First-principles data

Calculations on subsurface interstitial N beneath the ferromagnetic Ni(111) surface (areal nitrogen concentration 2.1 nm⁻², lowest-energy configuration with the atom 2.15–4.3 Å below the surface) with rev-vdW-DF2 yield a lowest of the three vibrational frequencies of N (host atoms fixed) of 558 cm^-1, a middle of the three vibrational frequencies of N (host atoms fixed) of 564 cm^-1 and a wavenumber ν̃ of the highest of three localised nitrogen vibrations in a static lattice of 573 cm^-1. With HISS, we obtain for a Si vacancy near the interface of a HfO2/SiO2 stack on Si(001) (3.0 Å deep on the Si side of interface 1, upper Si(001)/SiO2, 4-fold Si-bonded site, Fermi level at the valence-band maximum of Si, relative to Si) (remark: one site in one model; a nearby site is lower; a lower state of another sort isn't counted; not converged with the cell's size; not checked against measurements) a defect formation energy in charge state +1 of 4.35 eV. Calculations on the Si_{Zr}–Vac_{O} complex in monoclinic zirconium dioxide (charge +1, spin 1/2, on the O site with 3 Zr at a mean 2.09 Å, about C1 symmetry, nucleus: O with 1 Si at 1.70 Å and 3 Zr at 2.22 to 2.64 Å, 3.85 Å from the atom with the most spin) with r²SCAN on HSE06 geometries (remark: this charge is never the stable one) yield a ¹⁷O C_Q of -3.64 MHz and an integrated spin magnetization in the atom's Voronoi volume of 0.060 electrons. Calculations on an O atom (neighbours Ga at 1.86 Å (which has 4 O), Ga at 1.91 Å (5 O), Zn at 1.94 Å (4 O)) in gallium zinc oxide (amorphous, 1 Ga per 2 Zn) (pristine, quenched model 6) with r2SCAN (remark: not checked against measurements; a learned potential made the glass) yield an initial-state O 1s core-level binding energy shift relative to the O average in the defect-free film of 0.01 eV. With rev-vdW-DF2, we obtain for the reaction Mo(N(CH3)2)4(g) + 2 CH3OH(g) → Mo(s) + 4 HN(CH3)2(g) + 2 HCHO(g) (remark: this method missed its lab check, putting depositions too far uphill) an electronic energy change of the reaction, ΔE of 0.69 eV, a Δ_rG at 200 °C, p_i = 1 bar for every gas of -1.64 eV, a Δ_rG at 300 °C, p_i = 1 bar for every gas of -2.08 eV and a Δ_rG at 400 °C, p_i = 1 bar for every gas of -2.53 eV. Calculations on the ligand transfer F* + HI → I* + HF, which hands I to the added Zr atom (originally bonded to 6 F) on β-ZrF4(100) plus one ZrF4 formula unit (surface unit cell of 1.54 nm²) with r²SCAN+rVV10 yield a change in zero-point energy from the adsorbed state to the transition state of -0.04 eV, a ZPVE correction to the saddle-point energy relative to isolated reactants of 0.00 eV, a change in zero-point energy on adsorption, before reaction of 0.05 eV and a reaction ZPE change, ΔZPE_rxn (separated products minus separated reactants) of 0.07 eV. With LAK on r²SCAN geometries, we obtain for the 14 Ga atoms in amorphous oxide with a metal composition of In:Ga:Zn = 3:1:1 (pristine, quenched model 6) (remark: such values missed their lab check; a learned potential made the glass) a site-averaged absolute value of C_Q for ⁷¹Ga (all Ga sites) of 15.8 MHz, a mean gallium-71 quadrupolar coupling magnitude C_Q for the 10 atoms with 4 oxygen nearest neighbours of 16.0 MHz and a mean gallium-71 quadrupolar coupling magnitude C_Q for the 4 atoms with 5 oxygen nearest neighbours of 15.4 MHz. Calculations on the etch step *InF3 + HF(g) → *InF3-F + H (on 1 O) (HF splitting its H-F bond) on fluorinated C-type In2O3(111), 10.1 F per nm² (at a site with one In that starts bonded to O at 2.09, O at 2.17, O at 2.29, F at 2.11, F at 2.16 and F at 2.24 Å, 1.78 nm² cell) with r²SCAN+rVV10 (remark: the surface has many forms, and lower ones may exist; charges from the smooth valence density) yield a net charge of the gas-derived atoms at the transition state from Bader analysis of -0.02 e.